Relaxed structures from a DFT study of a free-standing (010) film of 6 cation layers cut from polar orthorhombic (Pca21) HfO2; polar axis c, with 2 H2O taken up on each face per 26 Å² cell

They can include metastable forms, forms that only their symmetry keeps from distorting, and reference structures, such as a clean host or a free molecule. Many lattices were held, and may come from another functional. Learned potentials proposed many of the starting structures, and made any amorphous part.

A film (8 H, 12 Hf and 28 O atoms), relaxed in r2SCAN+rVV10:
48
Lattice="5.0381 0 0 0 5.2247 0 0 0 30.4" pbc="T T F"
H 2.607 3.636 6.99
H 0.089 4.195 6.989
H 3.271 0.475 7.22
H 0.75 2.129 7.219
O 3.478 3.269 7.232
O 0.959 4.563 7.232
O 3.137 0.646 8.157
O 0.618 1.961 8.156
Hf 1.224 0.136 9.036
Hf 3.743 2.471 9.036
O 5.011 3.869 9.979
O 2.492 3.963 9.98
O 2.48 1.348 10.397
O 5 1.258 10.397
Hf 1.232 2.773 11.35
Hf 3.751 5.059 11.35
O 3.078 3.289 12.321
O 0.559 4.543 12.321
O 3.081 0.678 13.067
O 0.561 1.929 13.067
Hf 1.237 0.169 14.037
Hf 3.757 2.44 14.037
O 5.017 3.843 14.992
O 2.497 3.991 14.992
O 5.017 1.23 15.407
O 2.497 1.378 15.407
Hf 1.238 2.781 16.363
Hf 3.757 5.052 16.363
O 3.081 3.291 17.332
O 0.562 4.542 17.332
O 3.078 0.677 18.079
O 0.559 1.931 18.079
Hf 1.232 0.161 19.05
Hf 3.751 2.447 19.05
O 5 3.871 20.003
O 2.481 3.961 20.002
O 5.011 1.257 20.42
O 2.492 1.351 20.42
Hf 1.225 2.749 21.364
Hf 3.744 5.084 21.363
O 3.139 3.258 22.243
O 0.62 4.574 22.242
O 3.479 0.657 23.168
O 0.96 1.951 23.168
H 3.271 3.09 23.18
H 0.754 4.747 23.178
H 2.609 1.025 23.41
H 0.089 1.584 23.411

A film (8 H, 12 Hf and 28 O atoms), relaxed in r2SCAN+rVV10:
48
Lattice="5.0381 0 0 0 5.2247 0 0 0 30.5" pbc="T T F"
H 2.611 3.649 6.995
H 0.092 4.208 6.994
H 3.274 0.489 7.226
H 0.754 2.143 7.225
O 3.481 3.281 7.237
O 0.962 4.575 7.237
O 3.141 0.658 8.162
O 0.622 1.974 8.162
Hf 1.227 0.148 9.042
Hf 3.746 2.484 9.042
O 5.014 3.881 9.986
O 2.494 3.975 9.986
O 5.002 1.27 10.403
O 2.483 1.361 10.403
Hf 1.234 2.785 11.357
Hf 3.753 5.071 11.357
O 3.079 3.302 12.329
O 0.56 4.554 12.329
O 3.081 0.691 13.074
O 0.562 1.941 13.074
Hf 1.238 0.18 14.045
Hf 3.757 2.451 14.045
O 5.017 3.854 15.002
O 2.498 4.002 15.001
O 5.017 1.241 15.416
O 2.498 1.39 15.416
Hf 1.238 2.793 16.372
Hf 3.757 5.064 16.372
O 3.082 3.303 17.342
O 0.563 4.554 17.342
O 3.08 0.689 18.089
O 0.56 1.944 18.089
Hf 1.234 0.172 19.06
Hf 3.753 2.46 19.06
O 4.999 3.89 20.016
O 2.48 3.968 20.017
O 5.013 1.271 20.428
O 2.494 1.362 20.428
Hf 1.235 2.759 21.375
Hf 3.754 5.099 21.374
O 3.173 3.264 22.244
O 0.653 4.593 22.244
O 3.41 0.645 23.185
O 0.891 1.989 23.186
H 3.318 3.113 23.181
H 0.799 4.747 23.181
H 4.195 1.127 23.505
H 1.676 1.507 23.506

A film (8 H, 12 Hf and 28 O atoms), relaxed in r2SCAN+rVV10:
48
Lattice="5.0381 0 0 0 5.2247 0 0 0 30.6" pbc="T T F"
H 2.612 3.644 6.984
H 0.093 4.203 6.985
H 3.276 0.483 7.216
H 0.756 2.139 7.215
O 3.483 3.277 7.228
O 0.963 4.571 7.228
O 3.142 0.654 8.152
O 0.623 1.969 8.152
Hf 1.229 0.144 9.032
Hf 3.748 2.479 9.032
O 5.015 3.877 9.977
O 2.496 3.971 9.977
O 5.004 1.266 10.393
O 2.485 1.358 10.393
Hf 1.235 2.781 11.347
Hf 3.754 5.067 11.347
O 3.079 3.298 12.319
O 0.56 4.55 12.32
O 3.08 0.687 13.064
O 0.561 1.937 13.064
Hf 1.237 0.177 14.035
Hf 3.756 2.447 14.035
O 5.016 3.85 14.992
O 2.497 3.998 14.991
O 5.015 1.238 15.406
O 2.496 1.386 15.407
Hf 1.236 2.791 16.363
Hf 3.756 5.058 16.363
O 3.081 3.296 17.331
O 0.562 4.553 17.332
O 3.073 0.683 18.08
O 0.553 1.942 18.08
Hf 1.226 0.177 19.051
Hf 3.745 2.448 19.051
O 4.973 3.886 19.987
O 2.454 3.964 19.987
O 5.022 1.27 20.434
O 2.503 1.356 20.434
Hf 1.252 2.787 21.365
Hf 3.771 5.063 21.365
O 3.124 3.31 22.278
O 0.605 4.542 22.277
H 0.934 0.098 22.786
H 3.452 2.527 22.786
O 3.537 0.883 23.093
O 1.017 1.744 23.093
H 4.348 0.97 23.614
H 1.828 1.658 23.616
